Calculated properties

CuSeS (Pca21), +3% biaxial strain in the (001) plane, other dimensions held | DFT-PBE | mean distance to the closest neighbouring atom: 2.305 angstrom | shortest bond length from Se to its first coordination sphere: 2.219 angstrom | longest Se bond length in the first coordination shell: 2.219 angstrom
Al4PAs2Sb (Cm) | DFT-PBEsol | lowest ω_opt(Γ) (< 0 if imaginary): 59.16 cm⁻¹
InSc2N3 (Immm) | DFT (LDA) | formation energy from the elements: -1.7 eV/atom
gamma-TiH (P42/mmc) | DFT-PBEsol | density of states N(E) averaged over approximately E_F ± 0.2 eV: 0.568 states/eV per atom | average Fermi velocity: 2.526 10⁵ m/s
Cu2CdSnO4 (P-3m1), -1% uniaxial strain along [1-100] | DFT-PBEsol | V/N: 14 Å^3/atom
YO (F-43m), -2% biaxial strain in the (110) plane | DFT-PBEsol | mass per unit volume: 5.033 g/cm3 | mean distance to the closest neighbouring atom: 2.239 angstrom | shortest bond length from O to its first coordination sphere: 2.239 angstrom | longest O bond length in the first coordination shell: 2.243 angstrom | relative change in the (110) interplanar spacing: 1.812 %
awaruite (Ni3Fe) | DFT-PBEsol | stiffness matrix element C44: 144.9 GPa | largest on-site spin moment: 2.829 μ_B | Poisson's ratio (Voigt–Reuss–Hill average): 0.293 | polycrystalline longitudinal sound velocity: 6.339 km s⁻¹ | isotropic aggregate V_S: 3.431 km s⁻¹ | Debye temperature (elastic): 518.8 K; vs observed: C44 = 124 GPa (298 K), ordered moment = 3 μB (for Fe, ordered alloy, approximate value, neutron scattering); Ni3Fe (phase not stated): Debye temperature = 400 K (calorimetric, approximate value, specific heat)
CsHgF3 (Pm-3m), on the lattice of CsPbF3 | HSE06@PBE | theoretical direct band gap: 4.194 eV